Calculated properties

We ran r²SCAN+rVV10 on antifluorite Rb₂O and found that its elastic shear modulus is 12 GPa and its modulus of elasticity is 31 GPa.
We ran r2SCAN meta-GGA on Hf1 N3 Y2 (R3̄m, rhombohedral) and found that its elastic shear modulus is 146 GPa and its modulus of elasticity is 353 GPa.